{"formula": "wurtzite GaN with Zn on 16.7% of the cation sites and Zr on 16.7% of the cation sites", "case": "stress-free, one quasi-random Ga32Zn8Zr8N48 cell, uniform polarization reversal through the layered hexagonal structure", "xc": "r²SCAN+rVV10", "average displacement of the anions with respect to the cations [Å]": 1.225, "average dynamical charge per anion along the switching path [e]": -2.98}
{"formula": "the reaction SiClF2* → SiClF* + F* on Si-terminated Mo3Si(110)", "xc": "optB88-vdW//rev-vdW-DF2", "remark": "not checked against measurements", "energy of reaction with all species adsorbed separately [eV]": 0.44}
{"formula": "amorphous In-Ga-Zn oxide (In:Ga:Zn = 2:1:3)", "case": "O atom (bonded to 2 In and 1 Zn; 3.03 Å from the defect) at an O vacancy holding two H (charge +2; as one H on metal and a hydroxyl; the missing O was bonded to 1 In and 2 Zn; nearest metals Zn at 1.9 Å, In at 2.2 Å, Zn at 2.4 Å, In at 3.1 Å and Zn at 3.6 Å)", "xc": "HSE06 on r²SCAN geometries", "remark": "such values missed their lab check; a learned potential made the glass", "nuclear quadrupole coupling constant C_Q of ¹⁷O [MHz]": 6.11}
{"formula": "wurtzite GaN", "sg": "P63mc", "case": "Ti on Ga's site, in its lowest form at each charge", "xc": "HSE06", "remark": "not checked against measurements", "CTL (+1/0) referenced to the valence band edge, cell volume changed hydrostatically by -1.5% [eV]": 2.993, "CTL (+1/0) referenced to the valence band edge, cell volume changed hydrostatically by +1.5% [eV]": 2.927, "(+1/0) charge transition level above the VBM at -2% biaxial strain in the (001) plane [eV]": 2.972, "(+1/0) charge transition level above the VBM at +2% biaxial strain in the (001) plane [eV]": 2.801, "(+1/0) charge transition level above the VBM at -1% strain under uniaxial stress along [100], most favorable defect orientation [eV]": 2.913, "(+1/0) charge transition level above the VBM at +1% strain under uniaxial stress along [100], most favorable defect orientation [eV]": 2.912}
{"formula": "an O vacancy near the interface of HfO2/SiO2 on Si(001)", "case": "0.5 Å into the amorphous SiO2 from interface 2, the first interface of SiO2 with HfO2, at a site bonded to 2 Hf + 1 Si", "xc": "TASK", "remark": "one site in one model; shallow levels aren't counted; the defect moves or rebonds away from this site", "stable charge state at the Si VBM [e]": 2, "q at EF = E_CBM of Si [e]": 0.00}
{"formula": "reaction Al(CH3)3(g) + 1/3 [CuCl]3(g) → Cu(s) + Al(CH3)2Cl(g) + CH3(g)", "xc": "rev-vdW-DF2", "remark": "this method missed its lab check, putting depositions too far uphill", "reaction energy (electronic) [eV]": 0.36, "Gibbs reaction energy at 200 °C, all gases at 1 bar each [eV]": -0.12, "Gibbs reaction energy at 300 °C, all gases at 1 bar each [eV]": -0.21, "Gibbs reaction energy at 400 °C, all gases at 1 bar each [eV]": -0.30}
{"formula": "polar orthorhombic (Pca21) HfO2 with Ti on 6.25% of the cation sites", "case": "(001) film at +1% biaxial strain, one quasi-random Hf30Ti2O64 cell, single domain, axis 1 the long one and 3 along the polarization as counted from fluorite", "xc": "r²SCAN+rVV10", "clamped-ion e33 [C m⁻²]": 0.61, "piezoelectric tensor component e33, internal-displacement contribution [C m⁻²]": -2.69, "clamped-ion elastic stiffness C33 [GPa]": 448}
{"formula": "gaseous In(OAc)3", "case": "name: tris(acetato)indium", "xc": "ωB97M-V//ωB97X-D3(BJ)", "energy change of the cation on relaxation from the neutral geometry (with rearrangement) [eV]": -0.97}
{"formula": "wurtzite GaN with Mg on 12.5% of the cation sites and Ge on 12.5% of the cation sites", "case": "stress-free, one quasi-random Ga36Mg6Ge6N48 cell, single domain", "xc": "LDA", "remark": "the same calculation in r2SCAN+rVV10 missed its lab check", "piezoelectric tensor component d33 [pm/V]": 3.4, "piezoelectric tensor component d31 [pm/V]": -1.7, "piezoelectric tensor component d15 [pm/V]": -3.7, "clamped-film piezoelectric coefficient d33,f along c [pm/V]": 2.49}
{"formula": "gas-phase dissociative electron attachment e⁻ + InMe2(AsH3) → InMe(AsH3) + CH3⁻", "xc": "CCSD(T)//ωB97X-D3(BJ)", "remark": "not checked against measurements", "Eth (thermochemical, 0 K) [eV]": 1.04}
{"formula": "GaN, layered hexagonal, buckling suppressed by constraint, Yb dopant on 33.3% of cation sites", "case": "stress-free, one quasi-random Ga32Yb16N48 cell", "xc": "r²SCAN+rVV10", "remark": "not checked against measurements", "lattice constant a [Å]": 3.515, "lattice parameter c [Å]": 4.711}
{"formula": "gas-phase reaction SrEt2 → SrHEt + C2H4", "xc": "ωB97M(2)//PBE0-D3(BJ)", "remark": "not checked against measurements; the saddle lies below the separated products", "one-step enthalpic barrier at 298 K [kJ/mol]": 80.5}
{"formula": "short-circuited Zr(0001)/wurtzite Al0.67Sc0.33N(0001)/Zr(0001) capacitor", "case": "8 cation planes thick, ordered alloy with zigzag chains of the rarer cation, hcp Zr strained to fit the film, single domain", "xc": "RPBE on r²SCAN+rVV10 geometries", "remark": "the same calculation in HSE06 missed its lab check; an interface reacted; a band edge may be pinned at the Fermi level", "EC − EF at the interface that the polarisation points away from [eV]": 0.24, "n-type SBH (polarization into the interface) [eV]": 0.29, "hole injection barrier at the electrode from which the polarization points away [eV]": 2.65, "hole Schottky barrier height with polarization pointing toward the interface [eV]": 2.60}
{"formula": "surface reaction AlH3(ads) + NiCl2(ads) → AlH3Cl(ads) + NiCl(ads) on Al/Ni-terminated NiAl(110)", "xc": "harmonic transition-state theory on rev-vdW-DF2", "remark": "this method missed its lab check on barriers; the saddle has no imaginary mode on a rigid slab; close to its periodic image, so may depend on the cell's size; the saddle is only one stage's, and another may be higher; DFT didn't follow the whole path", "log10(kf/s⁻¹) at 200 °C, per site at unit coverages": 12.0, "log10(kf/s⁻¹) at 300 °C, per site at unit coverages": 12.2, "log10(kf/s⁻¹) at 400 °C, per site at unit coverages": 12.4, "log10 of the reverse reaction rate per site in s⁻¹ at unit coverages and 300 °C": 8.5}
{"formula": "reactant adduct in the vapor-phase ligand-exchange step Ta(CH3)3Cl2 + Si2H6 → TaH(CH3)3Cl + SiH3SiH2Cl", "case": "singlet", "xc": "ωB97M-V//ωB97X-D3(BJ)", "remark": "not checked against measurements", "H − H(separated reactants) at 298 K [kJ/mol]": -9.4}
{"formula": "the reaction cyclo[CH(O)CHCHCHCHCH]* + O* → cyclo[CCHCHCH(O)CHCH]* + OH* on Mo(110)", "xc": "optB88-vdW//rev-vdW-DF2", "remark": "not checked against measurements", "energy of reaction with all species adsorbed separately [eV]": 1.23}
{"formula": "fluorine substituting for oxygen in amorphous indium zinc oxide with In:Zn = 1:5", "case": "charge +1, as a fluoride ion, with F bonded to Zn at 2.03 Å, In at 2.19 Å, In at 2.48 Å", "xc": "r²SCAN", "remark": "a learned potential made the glass", "highest harmonic vibrational frequency of the defect atoms (host fixed) [1/cm]": 379, "net charge on that F (Bader partitioning) [e]": -0.80}
{"formula": "fragmentation of gaseous CrBr2⁺ to CrBr⁺ and a neutral Br atom", "xc": "ωB97M-V//ωB97X-D3(BJ)", "remark": "not checked against measurements", "dissociation energy (T = 0 K) [eV]": 1.67}
{"formula": "m-HfO2", "case": "Mo replacing Hf (Mo_Hf), charge +2, no free-carrier scattering, 1e20 defects/cm³, averaged over directions", "xc": "r²SCAN + T-matrix and Boltzmann transport", "remark": "this method missed its lab check on dopants that give free carriers; the defect's scattering is probably a little low; the host's anharmonic force constants fit less well than usual", "lattice contribution to the thermal conductivity at 200 K [W/(m·K)]": 17.9, "lattice contribution to the thermal conductivity at 400 K [W/(m·K)]": 8.77, "lattice contribution to the thermal conductivity at 600 K [W/(m·K)]": 6.01}
{"formula": "the reaction SiF2* → SiF* + F* on Si-terminated C49-TiSi2(021) (axes a < c < b)", "xc": "harmonic transition-state theory on optB88-vdW//rev-vdW-DF2", "remark": "the same calculation in rev-vdW-DF2 missed its lab check on barriers", "log10(k1/s⁻¹), forward step, T = 200 °C": 4.0, "log10(k1/s⁻¹), forward step, T = 300 °C": 5.6, "log10(k1/s⁻¹), forward step, T = 400 °C": 6.6, "log10 of the reverse reaction rate per site in s⁻¹ at unit coverages and 300 °C": 5.3, "log10 of the probability of reaction per surface impingement from the gas at 300 °C": 0.0}
{"formula": "Si-I", "case": "substitutional Mg atom (Mg_Si), net spin 2 μB at charge 0 and 1 μB at charge -1", "xc": "DD-r²SCAN", "remark": "the spin is unsure; the carrier changes its orbital on the way; such barriers missed their lab check, and real ones can be far lower", "Marcus barrier for conduction-band electron capture by the 0 charge state [eV]": 0.68, "activation barrier for capture of a hole at charge -1, Marcus model [eV]": 0.23}
{"formula": "Ti(NH3)I on N/Ti-terminated TiN(100)", "xc": "optB88-vdW//rev-vdW-DF2", "remark": "the same calculation in rev-vdW-DF2 missed its lab check", "ΔE_form (ref. Ti(s), HI(g), NH3(g), H2(g)) [eV]": -2.05}
{"formula": "an adlayer of acac on Si-terminated CoSi2(111)", "case": "1.12 nm² cell, acac: acetylacetonate", "xc": "optB88-vdW//rev-vdW-DF2", "remark": "not checked against measurements; the surface itself rearranges; the thin slab's top layer has slid", "average formation energy per adsorbate at a coverage of 4.5 nm⁻², relative to gas-phase CH4, H2O and H2 [eV]": 4.57, "average formation energy per adsorbate at a coverage of 5.4 nm⁻², relative to gas-phase CH4, H2O and H2 [eV]": 4.82}
{"formula": "the gas-phase reaction Ir(allyl)(cod) → Ir(allyl) + cod", "case": "cod: 1,5-cyclooctadiene", "xc": "PBE0-D3(BJ)", "min. d(Ir-C) to the dissociating ligand, reactant structure [Å]": 2.123, "d_max(Ir-C) to the leaving ligand in the reactant [Å]": 2.140, "total Wiberg-Mayer bond order to the leaving ligand": 2.07, "Q_Bader(L), L = leaving ligand, reactant geometry [e]": -0.20, "vertical bond dissociation energy, electronic energy only [kJ/mol]": 554}